Calculated properties

With PET-OMat-S (machine-learned potential), we obtain for tetragonal ThRu2Sn2 (I4/mmm, tetragonal) an elastic constant C44 of 31.44 GPa and a Poisson's ratio (Hill average) of 0.387.
Calculations on trigonal La2YLuO6 (P3m1, trigonal) with SevenNet-l3i5 (machine-learned potential) yield an elastic constant C44 of 59.46 GPa, a Poisson's ratio (Hill average) of 0.411, a longitudinal speed of sound in a polycrystal of 4.724 km/s, a transverse speed of sound in a polycrystal of 1.840 km/s and an elastic Debye temperature of 252.1 K.
Calculations on rhombohedral LiBiSn2O6 (R3, rhombohedral) with SevenNet-0 (machine-learned potential) yield an elastic constant C44 of 54.20 GPa, a Poisson's ratio (Hill average) of 0.284, a longitudinal speed of sound in a polycrystal of 4.996 km/s, a transverse speed of sound in a polycrystal of 2.745 km/s and an elastic Debye temperature of 387.3 K.
With DFT (PBEsol), we obtain for CuPt-ordered InGaSb2 (R3m) an elastic constant C44 of 21.65 GPa, a Poisson's ratio (Hill average) of 0.283, a Vickers hardness (empirical estimate) of 3.547 GPa, a longitudinal speed of sound in a polycrystal of 3.713 km/s, a transverse speed of sound in a polycrystal of 2.044 km/s and an elastic Debye temperature of 214.5 K.
With PBE+D3(BJ), we obtain for rhombohedral In2GaAlSb4 (R3m, rhombohedral) an elastic constant C44 of 20.93 GPa, a Poisson's ratio (Hill average) of 0.280, a Vickers hardness (empirical estimate) of 3.549 GPa, a longitudinal speed of sound in a polycrystal of 3.837 km/s, a transverse speed of sound in a polycrystal of 2.121 km/s and an elastic Debye temperature of 220.9 K.
With CHGNet 0.3.0 (machine-learned potential), we obtain for hexagonal diamond Si (P63/mmc) an elastic constant C44 of 46.67 GPa, a Poisson's ratio (Hill average) of 0.266, a Vickers hardness (empirical estimate) of 7.075 GPa, a longitudinal speed of sound in a polycrystal of 8.000 km/s, a transverse speed of sound in a polycrystal of 4.519 km/s and an elastic Debye temperature of 548.3 K. Experimentally, Si (Fd-3m) has a longitudinal speed of sound of 8.43 km/s (approximate) and a transverse speed of sound of 5.41 km/s. Experimentally, Si (amorphous) has a Knoop hardness of 1183 kgf/mm², or 11.6 GPa. Experimentally, Si (diamond cubic, Fd-3m) has a Poisson's ratio of 0.28 (300 K, (100) orientation). Experimentally, Si (diamond, Fd-3m) has a Debye temperature of 640 K (300 K).
Calculations on tetragonal TaCo2Al (P4/mmm, tetragonal) with MACE-MPA-0 (machine-learned potential) yield an elastic constant C44 of 76.76 GPa, a Poisson's ratio (Hill average) of 0.350, a longitudinal speed of sound in a polycrystal of 5.356 km/s, a transverse speed of sound in a polycrystal of 2.572 km/s and an elastic Debye temperature of 366.3 K.
With MACE-MPA-0 (machine-learned potential), we obtain for tetragonal Li2CrF6 (P42/mnm, tetragonal) an elastic constant C44 of 28.06 GPa, a Poisson's ratio (Hill average) of 0.248, a longitudinal speed of sound in a polycrystal of 5.441 km/s, a transverse speed of sound in a polycrystal of 3.148 km/s and an elastic Debye temperature of 465.6 K.
Calculations on tetragonal MoRe2O9 (P4/mmm, tetragonal) with MACE-MPA-0 (machine-learned potential) yield an elastic constant C44 of 59.34 GPa, a Poisson's ratio (Hill average) of 0.272, a longitudinal speed of sound in a polycrystal of 7.621 km/s, a transverse speed of sound in a polycrystal of 4.264 km/s and an elastic Debye temperature of 588.5 K.
Calculations on trigonal InGaPSb (P3m1, trigonal) with PET-OMAD-S (machine-learned potential) yield an elastic constant C44 of 22.40 GPa.
Calculations on In4PAs2Sb (R3m) with PET-OMat-S (machine-learned potential) yield an elastic constant C44 of 20.19 GPa, a Poisson's ratio (Hill average) of 0.288, a Vickers hardness (empirical estimate) of 3.376 GPa, a longitudinal speed of sound in a polycrystal of 3.806 km/s, a transverse speed of sound in a polycrystal of 2.076 km/s and an elastic Debye temperature of 220.7 K.
Calculations on rhombohedral Li2AuCuCd4 (R3m, rhombohedral) with PET-OMAD-S (machine-learned potential) yield an elastic constant C44 of 17.48 GPa, a Poisson's ratio (Hill average) of 0.369, a longitudinal speed of sound in a polycrystal of 3.144 km/s, a transverse speed of sound in a polycrystal of 1.431 km/s and an elastic Debye temperature of 187.3 K.
Calculations on rhombohedral Li2HfMoO6 (R-3, rhombohedral) with SevenNet-l3i5 (machine-learned potential) yield an elastic constant C44 of 86.48 GPa, a Poisson's ratio (Hill average) of 0.271, a longitudinal speed of sound in a polycrystal of 6.378 km/s, a transverse speed of sound in a polycrystal of 3.578 km/s and an elastic Debye temperature of 531.8 K.
With PET-OMat-S (machine-learned potential), we obtain for trigonal Al3P2As (P3m1, trigonal) an elastic constant C44 of 38.94 GPa.
With MACE-MPA-0 (machine-learned potential), we obtain for Cd4S3Te (P3m1) an elastic constant C44 of 11.78 GPa, a Poisson's ratio (Hill average) of 0.362, a longitudinal speed of sound in a polycrystal of 3.534 km/s, a transverse speed of sound in a polycrystal of 1.643 km/s and an elastic Debye temperature of 179.8 K.
Calculations on In2AlPSb2 (I-4m2) (on the lattice of In2AlAsSb2) with PET-MAD-S 1.6 (machine-learned potential) yield an elastic constant C44 of 32.52 GPa, a Poisson's ratio (Hill average) of 0.267, a longitudinal speed of sound in a polycrystal of 4.019 km/s, a transverse speed of sound in a polycrystal of 2.265 km/s and an elastic Debye temperature of 239.1 K.
With SevenNet-0 (machine-learned potential), we obtain for trigonal Nb2GeO6 (P-3m1, trigonal) an elastic constant C44 of 95.92 GPa, a Poisson's ratio (Hill average) of 0.289, a longitudinal speed of sound in a polycrystal of 6.748 km/s, a transverse speed of sound in a polycrystal of 3.677 km/s and an elastic Debye temperature of 547.4 K.
With SevenNet-l3i5 (machine-learned potential), we obtain for tetragonal NaAgO (P4/mmm, tetragonal) an elastic constant C44 of 16.95 GPa, a Poisson's ratio (Hill average) of 0.280, a longitudinal speed of sound in a polycrystal of 4.195 km/s, a transverse speed of sound in a polycrystal of 2.320 km/s and an elastic Debye temperature of 305.2 K.
Calculations on rhombohedral InBSb2 (R3m, rhombohedral) with PET-MAD-S 1.6 (machine-learned potential) yield an elastic constant C44 of 29.58 GPa, a Poisson's ratio (Hill average) of 0.272, a Vickers hardness (empirical estimate) of 4.308 GPa, a longitudinal speed of sound in a polycrystal of 3.897 km/s, a transverse speed of sound in a polycrystal of 2.183 km/s and an elastic Debye temperature of 245.4 K.
Calculations on rhombohedral HfNb2TiC4 (R3m, rhombohedral) with PET-OMat-S (machine-learned potential) yield an elastic constant C44 of 186.5 GPa, a Poisson's ratio (Hill average) of 0.232, a longitudinal speed of sound in a polycrystal of 7.593 km/s, a transverse speed of sound in a polycrystal of 4.484 km/s and an elastic Debye temperature of 657.4 K.
Calculations on InGaScAlS6 (R3) with SevenNet-0 (machine-learned potential) yield an elastic constant C44 of 21.43 GPa.
Calculations on Ruddlesden-Popper Sr2HfO4 (at a pressure of 4 GPa) with PET-OMAD-S (machine-learned potential) yield an elastic constant C44 of 65.80 GPa.
With DFT (PBEsol), we obtain for tetragonal In2GaPSb2 (I-4m2, tetragonal) an elastic constant C44 of 34.19 GPa, a Poisson's ratio (Hill average) of 0.282, a Vickers hardness (empirical estimate) of 4.013 GPa, a longitudinal speed of sound in a polycrystal of 4.023 km/s, a transverse speed of sound in a polycrystal of 2.216 km/s and an elastic Debye temperature of 238.4 K.
Calculations on Ni2CoPd (P4/mmm) with PET-OMat-S (machine-learned potential) yield an elastic constant C44 of 109.3 GPa.